Simulation summary

At the r2SCAN level, Ba$_4$Pt$_3$Ga (#25) shows a CIE L* of 72, a CIE a* of 2, a CIELAB b* of 1 and a C* of 2.

At the r2SCAN level, K$_3$PdH$_5$ (#127) shows a shear modulus of 10.3 GPa, an elastic modulus of 26.0 GPa, a Poisson coefficient of 0.27, a crystallographic density D$_x$ of 2.43 g/cm^3, an inverse volume compressibility of 18.6 GPa and a universal anisotropy of 0.33.

At the r²SCAN shifted to the HSE06 gap level, AgMg$_2$PuO$_6$ (#146) shows a n(E ⊥ c) at 589 nm of 3.91 and a refractive index along the c axis at 589 nm of 4.79.

At the r²SCAN+rVV10 level, Cs2Cd2Te2S (C2/m) shows a conduction-band effective mass of 0.41 m_e.

According to HSE06, Rb$_2$PoSe$_4$ (#12) has a calculated smallest valence-to-conduction band separation at the same k-point of 1.88 eV, a calculated SOC-corrected band gap of 1.56 eV and a calculated direct gap E$_g$,dir with spin-orbit coupling included of 1.82 eV.

At the r²SCAN+U+rVV10 level, ZnCoI$_4$ (#88) shows a ⟨q$_{Bader}$⟩(Zn) of 0.81 e, a ⟨q$_{Bader}$⟩(Co) of 0.89 e and a ⟨q$_{Bader}$⟩(I) of -0.43 e.

At the r2SCAN level, Sr2MgTeO6 (C2/m) shows a zz component of the Sr electric-field-gradient tensor in its principal axis system of -1.96 ×10²¹ V/m², a quadrupole asymmetry parameter for strontium of 0.47, a magnitude of C$_Q$(Sr) of 14.5 MHz, a highest-frequency Sr NQR line of 2.37 MHz, a zz component of the Mg electric-field-gradient tensor in its principal axis system of 0.109 ×10²¹ V/m² and a quadrupole asymmetry parameter for magnesium of 0.36.

At the HSE06 level, PuTe$_3$ (#63) shows a calculated band gap of 0.00 eV.